{"compound": "N on O's site near the interface of amorphous HfO2 on amorphous SiO2", "system": "1.3 Å into the amorphous HfO2 from interface 1, at a site bonded to 3 Hf", "method": "HISS", "remark": "one site in one model; shallow levels aren't counted; includes a wider rearrangement of the stack; a more oxidized form may be more stable", "q(EF = E_VBM), a-HfO₂ [e]": 5, "equilibrium charge state at EF = EC in a-HfO₂ [e]": -1}
{"compound": "missing O atom with H added, near the boundary of amorphous HfO₂ on amorphous Al₂O₃", "system": "z = 1.9 Å into amorphous HfO₂, with z = 0 at interface 1", "method": "HISS", "remark": "one site in one model; shallow levels aren't counted; the passivant doesn't stay bonded at the defect; a nearby site is lower; a lower state of another sort isn't counted; includes a wider rearrangement of the stack", "q(EF = E_VBM), a-HfO₂ [e]": 3, "equilibrium charge state at EF = EC in a-HfO₂ [e]": -1}